{"formula": "Ti2InN", "sg": "P63/mmc", "xc": "r2SCAN", "density of states within about 0.4 eV of the Fermi level [states/eV per atom]": 0.507}
{"formula": "Ga₄Mn", "sg": "R3̄m", "case": "vanadium on the Ga site, on 1 of 24 sublattice sites", "xc": "HISS", "density of states within about 0.4 eV of the Fermi level [states/eV per atom]": 0.224, "spin polarisation near the Fermi level [%]": -4.59, "net spin moment of the cell [μB]": 2.794, "largest spin moment on one atom [μB]": 2.983}
{"formula": "Rh₃W", "sg": "P6₃/mmc", "case": "Ti on the W site, on 1 of 6 sublattice sites", "xc": "r²SCAN+rVV10", "density of states within about 0.4 eV of the Fermi level [states/eV per atom]": 0.639}
{"formula": "Pd5S2", "sg": "P-1", "case": "neutral Pd vacancy (3-fold site), 28-atom cell", "xc": "MS-B86bl", "density of states within about 0.4 eV of the Fermi level [states/eV per atom]": 0.587}
{"formula": "CaSn4Se6", "sg": "Cmm2", "xc": "PBEsol", "density of states within about 0.4 eV of the Fermi level [states/eV per atom]": 0.447, "shear modulus (Hill average) [GPa]": 18.00, "Young's modulus (Hill average) [GPa]": 48.37, "Poisson's ratio (Hill average)": 0.343, "longitudinal speed of sound in a polycrystal [km/s]": 3.680, "transverse speed of sound in a polycrystal [km/s]": 1.797}
{"formula": "Hf4NiPd7Sn4", "sg": "P-43m", "xc": "PBEsol", "density of states within about 0.4 eV of the Fermi level [states/eV per atom]": 0.422, "highest zone-centre vibration of the computed cell [cm⁻¹]": 179.7}
{"formula": "Ti3Pt4Si4", "sg": "C2/m", "case": "Sn substituting for Si (next to 6 Pt and 3 Ti), 1 in 12", "xc": "r²SCAN+SOC", "density of states within about 0.4 eV of the Fermi level [states/eV per atom]": 0.501}
{"formula": "CaAu3Zn3", "sg": "P63/m", "xc": "r2SCAN", "remark": "doubtful", "density of states within about 0.4 eV of the Fermi level [states/eV per atom]": 0.244}
{"formula": "AsS₂Sc₃", "sg": "C2/m", "xc": "AM05", "density of states within about 0.4 eV of the Fermi level [states/eV per atom]": 0.454}
{"formula": "CuNi₂Ti", "sg": "P4/mmm", "xc": "r²SCAN+rVV10", "density of states within about 0.4 eV of the Fermi level [states/eV per atom]": 0.459}
{"formula": "L12 Al₃Ti", "sg": "Pm3̄m", "xc": "HISS", "density of states within about 0.4 eV of the Fermi level [states/eV per atom]": 0.420}
{"formula": "AlCo₃Cu₂Ni₆", "sg": "Immm", "xc": "OFR2", "density of states within about 0.4 eV of the Fermi level [states/eV per atom]": 0.996, "spin polarisation near the Fermi level [%]": -55.21, "largest spin moment on one atom [μB]": 1.843}
{"formula": "MoS₃SeV", "sg": "Pmm2", "xc": "rVV10", "density of states within about 0.4 eV of the Fermi level [states/eV per atom]": 0.583}
{"formula": "K2NiF4-type O₄RuSr₂", "xc": "r²SCAN+D3(BJ)", "density of states within about 0.4 eV of the Fermi level [states/eV per atom]": 0.456}
{"formula": "CaPd₂Sn", "sg": "P6₃/mmc", "case": "neutral vacancy on the Pd sublattice, 32-site supercell", "xc": "HSE06", "density of states within about 0.4 eV of the Fermi level [states/eV per atom]": 0.414}
{"formula": "CGaNb₃", "sg": "Cmcm", "case": "neutral vacancy on the Nb sublattice (15-fold site), 30-site supercell", "xc": "PBEsol", "density of states within about 0.4 eV of the Fermi level [states/eV per atom]": 0.517}
{"formula": "Pt₃Y₇", "sg": "P6₃mc", "xc": "PBEsol", "density of states within about 0.4 eV of the Fermi level [states/eV per atom]": 1.290}
{"formula": "SbSr₄Te₃", "sg": "Pm3̄m", "case": "Pb on the Sb site, on 1 of 4 sublattice sites", "xc": "r2SCAN", "density of states within about 0.4 eV of the Fermi level [states/eV per atom]": 0.472}
{"formula": "Ti3CoAl8", "sg": "P2/m", "xc": "LDA", "density of states within about 0.4 eV of the Fermi level [states/eV per atom]": 0.492}
{"formula": "AlFe₃Y₂", "sg": "P6₃/mmc", "case": "neutral interstitial H, 36-site supercell", "xc": "PBEsol", "density of states within about 0.4 eV of the Fermi level [states/eV per atom]": 0.929, "spin polarisation near the Fermi level [%]": -27.88, "net spin moment of the cell [μB]": 22.96}
{"formula": "rutile VO2", "sg": "P42/mnm", "case": "Ir substituting for V, 1 in 8", "xc": "r2SCAN", "density of states within about 0.4 eV of the Fermi level [states/eV per atom]": 0.338, "spin polarisation near the Fermi level [%]": 96.67, "net spin moment of the cell [μB]": 6, "largest spin moment on one atom [μB]": 1.028}
{"formula": "bcc Fe", "sg": "Im3̄m", "xc": "LDA", "density of states within about 0.4 eV of the Fermi level [states/eV per atom]": 1.034, "spin polarisation near the Fermi level [%]": 29.29, "largest spin moment on one atom [μB]": 1.990, "observed": "ordered moment = 2.18 μB (for Fe, spin moment, 3d plus 4s, neutron diffraction)"}
{"formula": "NbSi₂Ti₂", "sg": "P4/mbm", "case": "neutral vacancy on the Si sublattice, 30-site supercell", "xc": "EV93", "density of states within about 0.4 eV of the Fermi level [states/eV per atom]": 0.637}
{"formula": "Cr₃MoV₄", "sg": "Pmmm", "case": "neutral antisite Cr on the Mo sublattice, 32-site supercell", "xc": "PBEsol", "density of states within about 0.4 eV of the Fermi level [states/eV per atom]": 0.986}
{"formula": "ordered Sc₁.₅In₀.₅HfN₃", "sg": "Pm", "case": "neutral interstitial B, 24-site supercell", "xc": "r2SCAN", "density of states within about 0.4 eV of the Fermi level [states/eV per atom]": 0.198}
{"formula": "2H-S₂Ta", "case": "O on the S site, on 1 of 16 sublattice sites", "xc": "r2SCAN", "remark": "doubtful: the cells may differ in a second way, such as a distortion that only some of them made, so their differences needn't come from the stated change", "density of states within about 0.4 eV of the Fermi level [states/eV per atom]": 0.569}
{"formula": "NZnZr₃", "sg": "Cmcm", "case": "neutral vacancy on the Zr sublattice (14-fold site), 30-site supercell", "xc": "PBEsol", "density of states within about 0.4 eV of the Fermi level [states/eV per atom]": 0.705}
{"formula": "AgCu₆In", "sg": "P6̄m2", "case": "neutral interstitial C, 24-site supercell", "xc": "r2SCAN", "density of states within about 0.4 eV of the Fermi level [states/eV per atom]": 0.264}
{"formula": "C15 Co₂Ti", "sg": "Fd3̄m", "case": "Au on the Co site, on 1 of 16 sublattice sites", "xc": "vdW-DF2", "density of states within about 0.4 eV of the Fermi level [states/eV per atom]": 1.415, "spin polarisation near the Fermi level [%]": -0.46, "largest spin moment on one atom [μB]": 0.014}
{"formula": "GaMgPd₂Sr", "sg": "I4̄m2", "case": "Al on the Ga site, on 1 of 5 sublattice sites", "xc": "r2SCAN", "density of states within about 0.4 eV of the Fermi level [states/eV per atom]": 0.433}
{"formula": "CaSiZn", "sg": "P6₃/mmc", "xc": "BEEF-vdW", "density of states within about 0.4 eV of the Fermi level [states/eV per atom]": 0.248}
{"formula": "Au₃Ca₂Y₂", "sg": "R3̄m", "xc": "r2SCAN", "density of states within about 0.4 eV of the Fermi level [states/eV per atom]": 0.698}